According to r²SCAN, Y3Cu2BeAl3 (P-62m) has a calculated band-gap energy of 0.00 eV.

According to HSE, Mg2RhH5 (I4mm) has a calculated band-gap energy of 0.82 eV.

At the HSE level, stannite copper cadmium tin sulfide (I-42m) shows a calculated band-gap energy of 1.07 eV. As measured, Cu2CdSnS4 (I-42m) has a band gap of 1.29 eV (stannite, direct).

According to HSE, Ag2CaSiS4 (I-42m) has a calculated band-gap energy of 1.37 eV.

At the HSEsol level, K2HgSnAs2 (Ibam) shows a calculated band-gap energy of 0.00 eV.

At the r2SCANh level, Tl2TiGe3O9 (P63/m) shows a calculated band-gap energy of 3.92 eV.

At the r2SCAN+U level, NaMnVO4 (Fdd2) shows a calculated band-gap energy of 2.42 eV.

According to r²SCAN, Ti2FeNiSb2 (R3m) has a calculated band-gap energy of 1.10 eV.